[DFT (LDA)] Zr2TiPt2NiGe3 [Imm2, No. 44] (remark: doubtful: it includes the strain energy of another functional's geometry): Ti3Pt2NiGe3–Zr3Pt2NiGe3 mixing energy (Imm2 endmembers as reference) = 14.83 meV/atom